Calculated properties

MACE-MPA-0 (machine-learned potential) run on SrYPd4C4 (space group F222, #22) finished: lowest zone-center optical phonon frequency (negative if imaginary) = -78.72 1/cm
SevenNet-0 (machine-learned potential) run on RuCo2Ni2Si10 (space group I4mm, #107) finished: lowest zone-center optical phonon frequency (negative if imaginary) = 47.43 1/cm
MACE-MPA-0 (machine-learned potential) run on GaBP2 (space group R3m, #160), under uniaxial strain of +1% in the [0001] direction finished: lowest zone-center optical phonon frequency (negative if imaginary) = 119.3 1/cm
SevenNet-l3i5 (machine-learned potential) run on LuGaAl2O6 (space group R3) finished: lowest zone-center optical phonon frequency (negative if imaginary) = 143.8 1/cm